* Ag2Cr2O7 [P-1]: r2SCAN+U formation energy -1.29 eV per atom [expt.: formation enthalpy = -1218 kJ/mol (298 K)]
* (0 0 1) NaThHf2Pd5 surface [P4/nmm]: r2SCAN+rVV10 surface formation energy 0.25 J m⁻²
* Nd2MgN2Se [P63/mmc]: r²SCAN bulk modulus K 101 GPa
* KYSiSe4 [P21]: r2SCAN+rVV10 cell volume per atom 27.4 A^3/atom